{"compound": "monoclinic ZrO2", "space_group": "P21/c", "system": "Y at the Zr position complexed with Hf at the Zr position (Y_{Zr}–Hf_{Zr}), charge +1, spin 1, about C1 symmetry, nucleus: Zr with 7 O at 2.09 to 2.18 Å, 2.18 Å from the atom with the most spin", "method": "PBEsol on HSE06 geometries", "remark": "the isotropic part lacks core polarization", "anisotropic component (A∥ − A_iso)/2 of the ⁹¹Zr hyperfine tensor [MHz]": 0.19}
{"compound": "ordered Hf0.5Zr0.5O2", "space_group": "Pc", "system": "Si at the Hf position complexed with Ga at the Hf position (Si_{Hf}–Ga_{Hf}), polar orthorhombic phase, Hf and Zr in alternate (001) planes, charge 0, spin 1/2, about C1 symmetry, nucleus: Zr with 7 O at 2.01 to 2.39 Å, 2.39 Å from the atom with the most spin", "method": "HSE06 hybrid DFT", "remark": "a lower, rearranged state exists; the isotropic part lacks core polarization", "anisotropic component (A∥ − A_iso)/2 of the ⁹¹Zr hyperfine tensor [MHz]": -0.34}